Simulation summary

r2SCAN+rVV10 gives CsCuZn2Cl6 (space group C2/c) an electron mass (at 29° from the normal to the ab plane) of 0.43 m_e, an electron mass (at 5° from [10−1]) of 0.52 m_e and an electron mass (along b) of 0.58 m_e.
r2SCAN+rVV10 predicts that PbPu3Rb3S8 (space group R-3m, No. 166) has a volume of 29.4 Å³/atom.
r2SCAN with spin–orbit coupling gives ordered Hf0.25Zr0.75Mn2 (space group R3m, No. 160) a spin magnetisation of 0.28 T.
r²SCAN predicts that LaMg2Zn (space group Cmcm) has a plasma frequency of 3.40 eV, a rms Fermi velocity of 3.93 ×10⁵ m/s, a resistivity times mean free path of 18.1 ×10⁻¹⁶ Ω m², a lowest plasma frequency of 2.85 eV, a highest plasma frequency of 3.84 eV and a resistivity times mean free path along best axis of 15.0 ×10⁻¹⁶ Ω m².
r²SCAN gives NiIrCuAl (space group F-43m) a shear modulus of 71.7 GPa, a Young's modulus of 194 GPa, a Poisson ratio of 0.35, a density of 11.5 g/cm³, a hydrostatic bulk modulus of 217 GPa and a universal anisotropy index of 3.2.
r²SCAN predicts that Ba2In3Mg4Zn (space group P-4m2, No. 115) has a states at the Fermi level per eV per atom of its element (Ba 5d) of 1.05, a states at the Fermi level per eV per atom of its element (Zn 3d) of 0.005, a states at the Fermi level per eV per atom of its element (In 5s) of 0.033 and a states at the Fermi level per eV per atom of its element (In 5p) of 0.92.
r²SCAN predicts that MgIrAl2 (space group Cmcm) has a states at the Fermi level per eV per atom of its element (Ir 5d) of 0.34 and a states at the Fermi level per eV per atom of its element (Al 3p) of 0.41.
r2SCAN shifted to the HSE06 gap gives GaO12Tc3 (space group R3c, No. 161) a refractive index at 589 nm (across c) of 2.02 and a refractive index at 589 nm (along c) of 1.97.